NiPt, (100)-oriented slab, approximately 9 Å thick, {111} in cubic notation / BLYP / work function Φ 4.93 eV
Co3Pd(100) surface in #44, 7.7 Å thick film / r2SCAN / work function Φ 4.36 eV
WSiGe(0001) surface in #153, 11.1 Å thick film / HSE06 (remark: doubtful) / work function Φ 4.36 eV
ZrSeTe in P3m1, sheet, 2 layers / PBE+D3(BJ) (remark: doubtful) / work function Φ 4.88 eV
TaMoSe4, freestanding sheet / PBE / work function Φ 5.40 eV
BaFe2S4(100) surface in #87, 10.9 Å thick film / LDA (remark: doubtful) / work function Φ 4.64 eV
ZrTi4N5(100) surface in #12, 17.5 Å thick film / BLYP / work function Φ 3.25 eV
BiCu in P63/mmc, (11-20) surface, 11.1 Å film / WC / work function Φ 4.25 eV
HfTi3(110) surface in #123, 10.6 Å thick film / LDA / work function Φ 3.52 eV
RuNi, (100)-oriented slab, ≈8-Å-thick layer, film plane {111} in the underlying cubic frame, outermost Ni exchanged for Rh / PBE / work function Φ 5.33 eV
Y4AgHg2In in R-3m, (11-20) surface, 5.2 Å film / r2SCAN / work function Φ 3.52 eV
Au3Cu in Pm-3m, (111) surface, 4.6 Å film / SCAN / work function Φ 5.32 eV
PdZnAl4(100) surface in #97, 9.3 Å thick film / PBE / work function Φ 4.05 eV
MoSiC2(11-20) surface in #186, 6.2 Å thick film / rev-vdW-DF2 / work function Φ 4.94 eV
HfVTe4 in #10, freestanding sheet, number of layers: 1 / LDA / work function Φ 5.04 eV
body-centered tetragonal indium(110) surface, 17.1 Å thick film / PBE / work function Φ 3.77 eV; vs experiment: In (I4/mmm): work function 4.09 eV (polycrystal, photoelectric effect)
V2B3(001) surface in #63, 10.4 Å thick film / PBE / work function Φ 4.74 eV
permingeatite (Cu3SbSe4), (100) face, 14.1 Å thick film / PBEsol (remark: doubtful: the cell's symmetry or starting geometry may have kept it from a lower structure) / work function Φ 5.20 eV
GaAlSb2(11-20) surface in #160, 6.5 Å thick film / LDA / work function Φ 5.00 eV
3R graphite (carbon), freestanding sheet, 2-layer slab / rev-vdW-DF2 (remark: doubtful) / work function Φ 4.44 eV; vs experiment: C (graphene): work function 4.5 eV (monolayer, pristine, undoped)
CsCl-type ruthenium monosilicide(110) surface in #221, 10.2 Å thick film / optB88-vdW / work function Φ 5.31 eV
CoNi2Al3(10-10) surface in #164, 3.5 Å thick film / PBEsol / work function Φ 4.27 eV
rutile tungsten dioxide(110) surface in #136, 7.0 Å thick film / PBEsol / work function Φ 5.37 eV; vs experiment: WO2 (P21/c): work function 4.95 eV
TaNbCN in Cm, (010) surface, 9.0 Å film / r2SCAN / work function Φ 4.29 eV